SrSbF (space group P21/m) by r2SCAN+rVV10 => states at Fermi level with spin-orbit coupling 0.13 per eV per atom
tetragonal TaHg2Br5 (space group I4mm) by r2SCAN+rVV10 => states at Fermi level with spin-orbit coupling 0.08 per eV per atom